HISS gives the complex formed by Zn at a substitutional site and interstitial Cu (Zn_Si–Cu_i) in diamond cubic silicon [Fd-3m] (net spin 1 μB at charge 0 and 0 μB at charge -1) (remark: such values missed their lab check) an emission width at 0 K (electron capture at charge 0) of 0.14 eV and an emission width at 0 K (hole capture at charge -1) of 0.12 eV. r2SCAN on HSE06 geometries predicts that the complex formed by a Cl substitutional on O and interstitial F (Cl_O–F_i) in baddeleyite (zirconia) (charge +1, spin 1/2, on the O site with 3 Zr at a mean 2.09 Å, about C1 symmetry, nucleus: O with 3 Zr at 2.18 to 2.37 Å and 1 Cl at 2.21 Å, with the most spin) (remark: this charge is never the stable one) has a quadrupole coupling eQVzz/h of ¹⁷O of -9.41 MHz and a net spin on the atom (in its Voronoi cell) of 0.621 electrons.